Computed values

r2SCAN+rVV10 with HSE06 band edges predicts that I4/mmm Bi2O2Te(112) on Fd-3m Si(111), fit 2 has a valence offset (film less substrate) of -0.115 eV and a conduction offset (film less substrate) of -1.03 eV.
r2SCAN+rVV10 gives a MgSb2O6(100)/BaSnO3(100) junction a work of separation of 1.52 J/m², a shortest distance across of 1.90 Å and an interface dipole of 2.05 eV.
r2SCAN+rVV10 predicts that a VB(010)/SrN2O6(100) junction has a shortest distance across of 1.64 Å and an interface dipole of -1.52 eV.
r2SCAN+rVV10 gives an Ag2SO4(001)/Cu2O(111) junction a work of separation of 1.37 J/m², a shortest distance across of 1.88 Å and an interface dipole of -0.337 eV.
r2SCAN+rVV10 gives P63/mmc Zr(0001) on Fd-3m C(110), fit 4 (remark: this method failed a lab check: work of separation) a work of separation of 5.64 J/m².
r2SCAN+rVV10 gives Fm-3m Pt(110) on F-43m BeS(110) (remark: this method failed a lab check: work of separation) a work of separation of 1.72 J/m².
r2SCAN+rVV10 predicts that a RuTe2(100)/CaTe(100) junction has a work of separation of 0.677 J/m², a shortest distance across of 3.08 Å and an interface dipole of 0.788 eV.
r2SCAN+rVV10 predicts that an In4Sn3O12(01-1)/TiO2(110) [P42/mnm] junction has a work of separation of 1.15 J/m², a shortest distance across of 1.89 Å and an interface dipole of 0.0637 eV.
r2SCAN+rVV10 with HSE06 band edges predicts that I-4 ZnIn2Te4(100) on P63cm YInO3(10-10) has a valence offset (film less substrate) of 1.04 eV and a conduction offset (film less substrate) of -1.09 eV.
r2SCAN+rVV10 predicts that a Pd2Si(10-10)/body-centered cubic W(110) junction has a work of separation of 4.35 J/m², a shortest distance across of 2.47 Å and a contact potential of -0.265 eV.
r2SCAN+rVV10 with HSE06 band edges gives a VTe2 contact to 1L-α-In2Se3 (tetrahedral In down) (remark: this method failed a lab check: a barrier's change between two contacts, against spectra) an electron barrier of 0.865 eV and a hole barrier of 0.673 eV.
r2SCAN+rVV10 with HSE06 band edges predicts that the As2Te3(001)/YF3(111) interface has a valence offset (film less substrate) of 5.12 eV and a conduction offset (film less substrate) of -4.53 eV.
r2SCAN+rVV10 with HSE06 band edges gives Pm-3m NiAl(110) on P63/mmc MgMoN2(10-12) (remark: this method failed a lab check: a barrier's change between two metals on one substrate) an electron barrier of 1.13 eV and a hole barrier of 0.148 eV.
r2SCAN+rVV10 gives an Ag(100)/HfC(100) junction a work of separation of 1.72 J/m², a shortest distance across of 2.31 Å and a contact potential of 0.0800 eV.
DFT (r2SCAN) gives a (001)-oriented surface of BaPbF4 in P4/mmm a surface energy of 0.32 J/m².
r2SCAN+rVV10 with HSE06 band edges gives a HfN(100)/BiCuS2(001) Schottky contact (remark: this method failed a lab check: a barrier's change between two metals on one substrate) an electron barrier of 0.216 eV and a hole barrier of 0.986 eV.
r2SCAN+rVV10 gives an AlInP2(100) [zincblende (110)]/K3As(0001) junction a work of separation of 0.637 J/m², a shortest distance across of 2.67 Å and an interface dipole of 2.30 eV.
r2SCAN+rVV10 predicts that a CoGa(110)/K2O(110) junction, lattice match 3 has a shortest distance across of 1.89 Å and an interface dipole of 3.29 eV.
r2SCAN+rVV10 predicts that a trigonal La2O3(01-11)/TiO2(100) [P42/mnm] junction has a work of separation of 1.22 J/m², a shortest distance across of 1.73 Å and an interface dipole of -1.62 eV.
DFT (r2SCAN) gives SrAl3Si in I4mm a volume of 21.2 Å³ per atom.
DFT (r2SCAN) gives La2ZnO4 in Pnma a work of adhesion to Ag(111) by r2SCAN of 0.40 J/m², an energy of the interface with Ag(111) by r2SCAN of 1.21 J/m² and a wetting ratio with Ag(111) by r2SCAN of 0.22.
r2SCAN+rVV10 gives a TbMg(100)/TiSi2(111) [Fddd] junction a work of separation of 3.07 J/m², a shortest distance across of 2.66 Å and a contact potential of -1.66 eV.
r2SCAN+rVV10 predicts that two-layer ZrTe3 (remark: this method failed a lab check: work of separation) has a work of separation of 0.375 J/m².
DFT (r2SCAN) predicts that LaMg/amorphous HfSiO4 (remark: a learned potential made the glass) has a work function of the parted electrode of 2.74 eV.